First-principles data

r2SCAN meta-GGA gives HfSn3S7Se (R3m) a formation energy of -0.8 eV per atom.
DFT-LDA predicts that rhombohedral Mn2Ba6N6O (No. 148) (remark: doubtful: it includes the strain energy of another functional's geometry) has a formation energy of -1.2 eV per atom.
DFT (PBEsol) gives Ba2ScBiSn2O9 (Cmmm) a formation energy of -2.3 eV per atom.
DFT-LDA predicts that cooperite (platinous sulfide) has a formation energy of -0.5 eV per atom. Experiment gives it a formation enthalpy of -82 kJ/mol, or -0.425 eV/atom (tetragonal).
DFT (PBEsol) predicts that monoclinic Sn3Mg3Se2Te4 (No. 12) has a formation energy of -0.6 eV per atom.
vdW-DF2 predicts that tetragonal Mg2NaCsP2 (No. 99) has a formation energy of -0.8 eV per atom.
vdW-DF-cx gives tetragonal IrHf2Ge2 (No. 127) (remark: doubtful: it includes the strain energy of another functional's geometry) a formation energy of -0.8 eV per atom.
DFT (PBEsol) gives orthorhombic SnNi2Co2Ge (No. 26) a formation energy of -0.1 eV per atom.
MACE-MPA-0 (machine-learned potential) predicts that triclinic Hg3Cd3Sn2Se2Te6 (No. 1) has a formation energy of -0.3 eV per atom.
optB88-vdW gives cubic Cd3SbBr3 (No. 221) a formation energy of -0.7 eV per atom.
DFT (PBEsol) gives Mo6SnPb (P4/mmm) a formation energy of 0.4 eV per atom.
HSE06 hybrid DFT predicts that rhombohedral MgCs4As2 (No. 166) has a formation energy of -0.5 eV per atom.